Computed values

| formula | space group | case | method | remark | result |
|---|---|---|---|---|---|
| tetragonal Au3AgHf2 | P4mm, no. 99 | - | DFT (r2SCAN) | - | N(EF) including spin-orbit coupling 0.30 per eV per atom |
| orthorhombic AuNi2Y2 | Cmmm, no. 65 | - | DFT (r2SCAN) | - | average QTAIM atomic volume of Y 15.2 Å3; average QTAIM atomic volume of Ni 17.7 Å3; average QTAIM atomic volume of Au 29.3 Å3 |
| AgCd2AlTe4 | I-42m | - | hybrid DFT (HSE06) | - | computed band gap 1.8 eV |
| triclinic C6H9BrN2O6P2 | P-1, no. 2 | - | r2SCAN+rVV10 shifted to the HSE06 gap | - | principal refractive index at 589 nm (axis close to the bc-plane normal) 1.57; refractive index at 589 nm at 23° to the c axis 1.74; real part of the refractive index at 589 nm with the electric field 37° off the b axis 1.95 |
| orthorhombic Al5Pd3Ba | Cmcm, no. 63 | - | DFT (r2SCAN) | - | CIELAB lightness L* 78; color coordinate a* 9; CIELAB yellow-blue coordinate b* 12; chroma (C*ab) 15 |
| spinel trinickel tetrasulfide | - | - | DFT (r2SCAN) | - | net magnetization 0.028 T; Fermi-level spin polarization 59 % |
| monoclinic K3PO3Se | P21/m, no. 11 | - | DFT (r2SCAN) | - | volume 21 Å^3/atom |
| tetragonal InZn2Y3 | P4/mmm, no. 123 | - | DFT (r2SCAN) | - | average partial charge on yttrium by Bader partitioning 1.45 e; average partial charge on zinc by Bader partitioning -1.46 e; average partial charge on indium by Bader partitioning -1.44 e |
| tetragonal Zn5La2Si3 | P-4m2, no. 115 | - | DFT (r2SCAN) | - | volume 19 Å^3/atom |
| La2Rh4SnSb3 | P-4m2 | - | DFT (r2SCAN) | - | slope of ln(magnetic moment) vs. ln(volume) 2.26; B 123 GPa |
| Cu2ZnIrO6 | P1 | 193Ir Mössbauer spectrum | DFT (r2SCAN) | - | Ir IS vs. Ir metal 0.42 mm/s |
| LaAu2Al4Ge | P4/nmm | - | DFT (r2SCAN) | - | occupation n_5d per La atom 2.2; centre of gravity of the occupied La 5d states with respect to the Fermi energy -2.79 eV; occupation n_4f per La atom 0.2; centre of gravity of the occupied La 4f states with respect to the Fermi energy -1.79 eV; occupation n_5d per Au atom 9.5; centre of gravity of the occupied Au 5d states with respect to the Fermi energy -6.34 eV |
| monoclinic SnPtCa2O6 | P21/c, no. 14 | - | DFT (r2SCAN) | - | m*_DOS (electrons) 2.9 m_0; effective conduction band density of states (300 K) 1.2e+20 cm⁻³; energy separation to the next conduction band 0.00 eV; effective hole mass 1.8 m_0; hole DOS mass mdh 3.5 m_0; Nv at room temperature 1.6e+20 cm⁻³ |
| NaTlCaO3 | P21/m | - | DFT (r2SCAN) | - | average partial charge on sodium by Bader partitioning 0.87 e; average partial charge on thallium by Bader partitioning 1.46 e; average partial charge on calcium by Bader partitioning 1.55 e; average partial charge on oxygen by Bader partitioning -1.29 e |
| rhombohedral CrAuO2 | R-3m, no. 166 | - | r2SCAN+U | - | average partial charge on gold by Bader partitioning 0.45 e; average partial charge on chromium by Bader partitioning 1.86 e; average partial charge on oxygen by Bader partitioning -1.15 e |
| hexagonal CuZr3Sc3Te2 | P-62m, no. 189 | - | DFT (r2SCAN) | metallic, and in good metals electrons carry most of the heat | Pugh's ratio B/G 1.74; longitudinal wave speed cL 5.09 km s⁻¹; vt 2.91 km s⁻¹; mean sound velocity vm 3.23 km s⁻¹; Debye temperature 343 K; minimum lattice thermal conductivity κ_min 0.77 W/(m K) |